Computed values

compound  case  method  remark  result
amorphous gallium zinc oxide with an atomic Ga:Zn ratio of 5:1  O atom (bonded to 3 Ga; 3.29 Å from the defect) at an O vacancy with one H 3.9 Å away (charge -1; as H on metal; the missing O was bonded to 2 Ga and 2 Zn; the metals nearest to the vacant site are Ga at 1.4 Å, Ga at 1.7 Å, Ga at 2.1 Å, Ga at 3.0 Å and Ga at 3.6 Å)  LAK on r²SCAN geometries  such values missed their lab check; a learned potential made the glass; metals trap two of the electrons  ¹⁷O quadrupolar coupling constant C_Q 5.03 MHz
a free-standing (-111) film of 6 cation layers cut from monoclinic (P21/c) ZrO2  bare, doped with 2 Sm for Zr and 1 O vacancy per 44 Å² cell, dopants in the second cation layer  one-shot HSE06 on r²SCAN+rVV10 orbitals and geometries  not checked against measurements; includes a move of the O vacancy to the surface  E<sub>sol</sub>, Sm from bixbyite Sm<sub>2</sub>O<sub>3</sub>, monoclinic ZrO<sub>2</sub> given off 0.213 eV per Sm
the gas-phase protolysis Si(NH2)3(OCH3) + NH3 → Si(NH2)4 + CH3OH  -  transition-state theory with Eckart tunneling on PBE0-D3(BJ)//ωB97X-D3(BJ)  the same calculation in ωB97M-V missed its lab check on rates  decadic logarithm of the reaction rate constant in cm³ per molecule per second at 100 °C in the high-pressure limit -29.2; decadic logarithm of the reaction rate constant in cm³ per molecule per second at 200 °C in the high-pressure limit -26.1; decadic logarithm of the reaction rate constant in cm³ per molecule per second at 300 °C in the high-pressure limit -24.0; decadic logarithm of the reaction rate constant in cm³ per molecule per second at 400 °C in the high-pressure limit -22.5
bare hexagonal La2O3(0001)  ordered monolayer of the carboxylic acid C19H38O2 (R-COOH → RCOO* + H*, R = octadecyl, H* on a surface anion), 3.74 molecules per nm², 2 per cell  BEEF-vdW on rev-vdW-DF2 geometries  this kind of calculation missed its lab check; such changes were mostly too negative; includes a rearrangement of the surface  work function change upon coating (vacuum level shift, no band bending) -0.86 eV
reaction Ru(C2H5)Cp(CO)2* → Ru(C2H5)Cp(CO)* + CO* on Ru(10-15) precovered with 8.9 CO per nm²  A = 1.69 nm²  r²SCAN+rVV10//rev-vdW-DF2  the same calculation in rev-vdW-DF2 missed its lab check on clean surfaces' barriers; it binds differently on the clean surface  transition-state energy relative to that on the clean surface, both referenced to the gas phase 1.52 eV
amorphous SiO<sub>2</sub> with 1.4 × 10¹⁴ free OH groups/cm²  etch step (*O)3Si(OH) + HF(g) + H2O(g) → (*O)2SiF(OH) + *OH + H2O(g) (HF breaking the Si-O back bond, with H2O as the proton's relay), Si site with initial Si-O bond lengths of 1.62, 1.64, 1.64 and 1.66 Å, cleavage of the 1.66 Å bond, 1.45 nm² surface cell  r²SCAN+rVV10  one patch of a glass that a learned potential made; one site of one small amorphous model; the surface is metastable, as it has a lower form  position of the slab's highest filled level prior to reaction, with the vacuum level set to zero -8.00 eV; E<sub>LUMO</sub> (slab, before reaction, vs. vacuum) -2.22 eV; slab HOMO energy vs. vacuum after reaction, with any gas-phase product removed -7.67 eV; lowest unoccupied orbital energy ε<sub>LUMO</sub> of the slab relative to E<sub>vac</sub> (post-step, any volatile product removed) -1.67 eV
amorphous In-Ga-Zn oxide (In:Ga:Zn = 3:1:1)  O atom (bonded to 1 In, 1 Ga and 1 Zn; 3.62 Å from the defect) at interstitial H (charge +1; as a hydroxyl; nearest metals In at 2.5 Å, Ga at 2.6 Å, Zn at 2.6 Å, In at 2.6 Å and In at 2.7 Å)  HSE06 on r²SCAN geometries  such values missed their lab check; a learned potential made the glass  ¹⁷O quadrupolar coupling constant C_Q 4.53 MHz
thermal NiCp(NO)/O<sub>2</sub>/NH<sub>3</sub> ALD of Ni on Ni(111)  doses: 10 Pa for 2 s then 100 Pa for 10 s then 100 Pa for 10 s, with 5 s purges  a mean-field microkinetic model on rev-vdW-DF2 (worse than guessing on published processes)  this model missed its lab check; may miss an oxide, with no Hubbard U; the model has no sink for the precursor's carbon, so any that stays limits growth; saturation is unsure, as dense layers rebuild the surface; the precursor may go on decomposing, so the real window may end far lower; the film may be impure  lower bound of the atomic layer deposition temperature window, scanned over 50–400 °C 250 °C